Calculated properties

Formula	Space group	System	Functional	Remark	Result
slab of Si(110) whose top-layer atoms are each capped with one F	-	etch step (*Si)(*SiF)2SiF + H2O(g) → (*Si)(*SiF)2Si(OH) + HF(g) (H2O replacing F), 1.25 nm² cell	HSE06-D3(BJ)//r2SCAN+rVV10 with a ωB97M-V cluster correction	not checked against measurements; includes a rearrangement after desorption	desorption energy E_des of the volatile product -0.28 eV
wurtzite GaN	P63mc	Mn on Ga's site next to P on N's site, charge +2, C3v symmetry, local vibrational mode: the 2nd highest of 2, 2-fold degenerate, in a phonon gap	RPBE at r2SCAN's lattice	its lab check passed, but had no case like this	harmonic vibrational wavenumber 413 1/cm
layered hexagonal GaN co-doped with 4.17 cat% Be and 4.17 cat% Ge, held flat	-	stress-free, one quasi-random Ga44Be2Ge2N48 cell	r2SCAN+rVV10	not checked against measurements	a-axis lattice parameter 3.275 Å; cell length c 4.734 Å
4H-SiC	No. 186	Sc–B complex (ScSi–BSi), 4H polytype, charge -1, spin 1/2, on the hexagonal site of Si and the quasi-cubic site of Si, about Cs symmetry	HSE06	-	net spin magnetization summed over all B sites -0.01 electrons; net spin magnetization summed over all C sites 0.87 electrons; net spin magnetization summed over all Sc sites 0.11 electrons; net spin magnetization summed over all Si sites 0.03 electrons
clean rutile GeO₂(110) slab	-	ordered monolayer of the sulfonic acid C8H18O3S (R-SO3H → RSO3* + H*, R = octyl, H* on a surface anion), 3.74 molecules per nm², 2 per cell	optB88-vdW on rev-vdW-DF2 geometries	not checked against measurements; sensitive to the slab's thickness	per-molecule reaction energy ΔEr (from the uncoated surface and gaseous reactant, ΔEr < 0 favorable) -2.93 eV
indium zinc oxide (amorphous, 1 In per 3 Zn)	-	Zn atom (neighbours O at 1.95, 1.97 and 1.97 Å; H at 1.70 Å; nearest metal Zn at 2.66 Å; 1.7 Å from the defect) at an O vacancy with one H 2.4 Å away (charge -1; as H on metal; the missing O was bonded to 1 In and 3 Zn; the metals nearest to the vacant site are In at 1.7 Å, Zn at 1.8 Å, Zn at 2.0 Å, Zn at 2.3 Å and In at 3.3 Å)	r2SCAN	not checked against measurements; a learned potential made the glass; it may ionize in a larger cell; metals trap two of the electrons, and in HSE06 such forms are almost never as stable as charge +1; without the cell's charged background, about 0.2 eV higher per unit of positive charge; with the core hole its sign may differ	initial-state contribution to the Zn 1s binding energy shift from the average over Zn atoms in the defect-free film 0.06 eV; Zn 1s binding energy shift in the initial-state approximation, relative to the same atom without the defect 0.27 eV
α-cristobalite SiO2(101) with 4.9 single silanols per nm²	-	band of the umbrella of CH3 bonded to N (4 modes per cell) at the reacting site after the step O-SiMe3* + SiH(NMe2)3 → O-SiH(NMe2)2* + SiMe3(NMe2) (earlier: SiMe3(NMe2) binds at O-H and loses NMe2 as HNMe2), 1.6 nm² cell	r2SCAN+rVV10	such values missed their lab check in r2SCAN+rVV10; the product may have lower forms	harmonic wave number of the lowest-energy mode in the band 1430 1/cm; highest harmonic frequency in the band 1463 1/cm
the reaction H2* → 2 H* on Ru(0001) precovered with 3.1 Me-amd per nm²	-	1.59 nm² cell, Me-amd: N,N'-dimethylacetamidinate	rev-vdW-DF2	not checked against measurements; an adsorbed state may be short-lived	surface reaction energy ΔE, each adsorbate in its own cell -0.81 eV
IrO₂	No. 136	vacancy-assisted Co migration, on Ir's site, paired with a vacancy of Ir	optB86b-vdW on r2SCAN geometries	the same calculation in r2SCAN missed its lab check; a lower path may be missing	extrinsic diffusion activation energy (fixed vacancy concentration) 4.07 eV
SrO-terminated SrVO₃(001) top electrode / P4mm BaTiO₃(001) / SrO-terminated SrRuO₃(001) bottom electrode stack in short circuit	-	17 cation planes thick, ending in TiO2, cubic perovskite SrRuO3 and cubic perovskite SrVO3 strained to fit the film, abrupt single-domain model, polarized away from the top interface, reached by spontaneous reversal from the opposite polarity, planes counted from the interface that the polarization points away from	r2SCAN+rVV10	not checked against measurements	average Bader charge of the cations in cation plane 1 2.30 e; average Bader charge of the cations in cation plane 2 1.56 e; average Bader charge of the cations in cation plane 3 2.29 e; average Bader charge of the cations in cation plane 4 1.56 e; average Bader charge of the cations in cation plane 5 2.29 e; average Bader charge of the cations in cation plane 6 1.56 e
otherwise clean, 2×1-reconstructed silicon(001)	-	reaction CH3* + H* → CH4(g) (recombinative desorption) at facing atoms of two dimer rows (Si-CH3 and Ge-H), 2.36 nm² cell	r2SCAN+rVV10	a bare dimer is flat rather than buckled in some state	ZPE correction to the forward activation energy -0.09 eV; zero-point correction to ΔE_rxn to the separated products 0.00 eV
ordered Hf₀.₅Zr₀.₅O₂	No. 7	Ti–La complex (TiHf–LaZr), polar orthorhombic phase, Hf and Zr in alternate (001) planes, charge -1	r2SCAN	such values missed their lab check	defect-induced change in the 1s binding energy of one oxygen atom 4.2 Å from the center of the defect (initial-state model, relative to the perfect crystal) -0.32 eV
the reaction Ti(CH3)Cl3* → TiCl3* + CH3* on Si-terminated C54-TiSi2(111) precovered with 8.8 Si per nm²	-	1.36 nm² cell	rev-vdW-DF2	this method missed its lab check on clean surfaces' barriers	activation barrier relative to the adsorbed reactant 0.21 eV; transition-state energy relative to the gas-phase reactant -0.27 eV; transition-state destabilisation relative to the clean surface, both energies referenced to the gas (positive = less stable) 0.68 eV
Ga2O3	R-3c	corundum-type structure, in tension along [0001], other stresses relaxed	PBEsol	the same calculation in r2SCAN missed its lab check; in r2SCAN an instability sets in before the peak	ideal tensile strength σ_ideal at the first Cauchy stress maximum 46.6 GPa
amorphous In-Ga-Zn-O (In:Ga:Zn = 1:3:2)	-	O atom (bonded to 2 Ga and 1 Zn; 2.81 Å from the defect) at interstitial H (charge +1; as a hydroxyl; nearest metals Ga at 2.3 Å, Ga at 2.4 Å, Zn at 2.5 Å, Zn at 2.9 Å and Ga at 3.1 Å)	r2SCAN	such values missed their lab check; a learned potential made the glass; includes a lasting rearrangement of the glass	¹⁷O quadrupole coupling C_Q (eQV_zz/h) 5.69 MHz; asymmetry parameter of the nuclear quadrupole interaction 0.57
reaction MoO2(acac)2* → MoO2(acac)* + acac* on Mo(110) precovered with 24.0 B per nm²	-	1.75 nm² cell, acac: acetylacetonate	RPBE//rev-vdW-DF2	the search may have missed a lower arrangement of the layer; the saddle is mainly another motion than the bond's breaking; it binds differently on the clean surface	transition-state destabilisation relative to the clean surface, both energies referenced to the gas (positive = less stable) 2.73 eV
(001) face of bare monoclinic HfO₂	-	ordered monolayer of the thiol C7H8S (R-SH → RS* + H*, R = benzyl, H* on a surface anion), 2.53 molecules per nm², 2 per cell	rev-vdW-DF2	this kind of calculation missed its lab check; such changes were mostly too negative; the surface may rebuild to a lower form; includes a rearrangement of the surface	coating-induced work function change Δφ from the vacuum level shift under flat-band conditions -0.61 eV
Pca2₁ Hf₀.₅Zr₀.₅O₂ with 12.5% Tm on cation sites, compensated by vacancies on 3.12% of O sites	-	stress-free, one quasi-random Hf14Zr14Tm4O62 cell, lowest unconstrained path found for polarization reversal in 32 formula units	r2SCAN+rVV10	4f levels left out	transition-state cell volume normalized per cation site 34.20 Å³; calculated bandgap energy (at the transition state) 4.09 eV
V_Si near the interface of SiO₂ on the polar faces of 4H-SiC, model 3	-	3.2 Å into the 4H-SiC from interface 1, the Si face, (0001), of 4H-SiC against SiO2, at a site bonded to 4 C	HSE06	one site in one model; a metastable level; the defect moves or rebonds away from this site; this method missed its lab check	trap energy ET − EV for the +1/-1 transition, with EV of 4H-SiC 1.82 eV
clean GaP(110) surface	-	etch step (*P)2(*PCl)GaCl → the surface without it + GaCl(g) (GaCl leaving; once the site has reacted with 1 Cl2), 1.25 nm² cell	r2SCAN+rVV10	not checked against measurements; it's only for a move to another site; the saddle may be that of another motion	activation energy Ea 3.05 eV; Ea,rev (from the adsorbed products) 1.16 eV; Ea,overall (largest rise from any state to a later one, incl. desorption) 3.19 eV
second transition state in the aqueous cleavage of the Si-O bond of Si(OH)3-OC(O)CH3 (a cluster model of deposited SiO2) by acid hydrolysis with H3O⁺	-	3 further explicit waters, etchant at 1 mol/L, associative path; at this point: Si-O breaks and H transfer	ωB97M-V/SMD//B3LYP-D4	-	Wiberg bond order (WBO) of the silicon–oxygen bond to the leaving group 0.22; intrinsic atomic orbital partial charge on the central silicon atom 1.92 e; net atomic charge of the leaving O from IAO population analysis -0.57 e
bare hexagonal La2O3(0001)	-	O atom (bonded to C, and to La of the surface; accepting an H bond from O) of intact adsorbed hexafluoroacetylacetone (enol), coverage 0.83 per nm²	PBEsol ΔSCF on r2SCAN+rVV10 geometries	not checked against measurements; a little less sure, as it converged slowly	core-level O 1s binding-energy shift relative to O bonded to C in gaseous Hhfac -2.95 eV
gaseous TaH2Cl2	-	name: dichlorodihydridotantalum	G0W0@ωB97X-D3(BJ)//ωB97X-D3(BJ)	not checked against measurements	ionization energy of occupied level 7, counted from the highest, degenerate levels grouped 13.6 eV; ionization energy of occupied level 8, counted from the highest, degenerate levels grouped 14.6 eV; ionization energy of occupied level 9, counted from the highest, degenerate levels grouped 25.3 eV
amorphous In-Ga-Zn oxide (In:Ga:Zn = 3:1:1)	-	O atom (neighbours Ga at 1.91 Å (which has 5 O), In at 2.07 Å (5 O), In at 2.15 Å (6 O)), defect-free, quenched sample 5	HSE06 ΔSCF on r2SCAN geometries	not checked against measurements; a learned potential made the glass	O 1s core-level shift (CLS) from the mean O binding energy in the pristine film -0.30 eV
amorphous In-Ga oxide (In:Ga = 2:1)	-	O atom (bonded to 4 In; to 3 In without the defect; 3.45 Å from the defect) at interstitial H (charge -1; as a hydroxyl; nearest metals Ga at 2.4 Å, In at 2.6 Å, Ga at 2.8 Å, In at 3.0 Å and In at 3.1 Å)	r2SCAN	not checked against measurements; a learned potential made the glass; metals trap two of the electrons, and in HSE06 such forms are almost never as stable as charge +1; without the cell's charged background, about 0.2 eV higher per unit of positive charge; with the core hole its sign may differ	initial-state contribution to the O 1s binding energy shift from the average over O atoms in the defect-free film -0.13 eV; O 1s binding energy shift in the initial-state approximation, relative to the same atom without the defect 0.14 eV
InGaZnO4	P2/m	Li on Zn's site next to Li on Zn's site, Ga and Zn ordered in rows, charge -1, spin 1/2, about Cs symmetry, nucleus: O with 1 Ga at 1.89 Å and 2 Li at 2.01 Å, with the most spin	HSE06	-	Fermi contact hyperfine coupling a_iso of ¹⁷O -45.1 MHz; uniaxial hyperfine constant b of the oxygen-17 nucleus (A∥ = a + 2b) -130 MHz; CQ(¹⁷O) -15.0 MHz; nuclear quadrupole coupling asymmetry η 0.41; local spin population from Voronoi analysis 0.874 electrons; PAW-sphere s spin population of the atom 0.012 electrons
acetic acid adsorbed on bare diamond(100), with symmetric dimers (2×1)	-	coverage 0.99 per nm², intact	RPBE-D3//r2SCAN+rVV10	the same calculation in r2SCAN+rVV10 missed its lab check; at best metastable, as a reacted form is lower in r2SCAN+rVV10	binding energy to the surface (negative if bound) -1.64 eV
reaction Hf(N(CH3)2)3(NH)* + H* → Hf(N(CH3)2)2(NH)* + HN(CH3)2* on Hf/N-terminated HfN(100)	-	-	RPBE//rev-vdW-DF2	a much lower path may exist	energy barrier measured from the isolated adsorbed reactants 2.25 eV
amorphous In-Ga-Zn-O (In:Ga:Zn = 3:1:2)	-	In atom (bonded to 5 O; to 6 O without the defect; 2.12 Å from the defect) at an O vacancy (charge 0; the missing O was bonded to 4 In; nearest metals In at 2.0 Å, In at 2.1 Å, In at 2.2 Å, In at 2.6 Å and Ga at 3.5 Å)	r2SCAN	not checked against measurements; a learned potential made the glass; includes a lasting rearrangement of the glass; with the core hole its sign may differ	initial-state contribution to the In 1s binding energy shift from the average over In atoms in the defect-free film 0.26 eV; In 1s binding energy shift in the initial-state approximation, relative to the same atom without the defect 0.16 eV
Ni₂Si	No. 62	Ni self-interstitial (Niᵢ)	RPBE + transition-state theory with r2SCAN vibrations	the same calculation in r2SCAN missed its lab check on diffusion in compounds; the path runs obliquely to this direction	log10(D_defect,a / cm² s⁻¹) at 300 °C -4.5
H₂O* → OH* + H* on Si-terminated PtSi(011) (b < a < c) with 15.8 Si nm⁻² preadsorbed	-	1.58 nm² cell	RPBE//rev-vdW-DF2	the surface itself rearranges; the search may have missed a lower arrangement of the layer	transition-state energy relative to the gas-phase reactant 0.27 eV; transition-state destabilisation relative to the clean surface, both energies referenced to the gas (positive = less stable) 0.07 eV
aqueous cleavage of the Si-C bond of SiF3-C≡CH (a cluster model of a low-k film, as made or after a plasma) by OH⁻	-	3 further explicit waters, etchant at 1 mol/L, associative path	DLPNO-CCSD(T)/CBS//B3LYP-D4 plus ωB97M-V/SMD solvation	this method missed its lab check; in ωB97M-V/SMD it lies below a neighboring minimum, so is no barrier from that side	relative free energy of TS3 (2 H transfers, 25 °C, isolated reactants = 0) -11.4 kJ/mol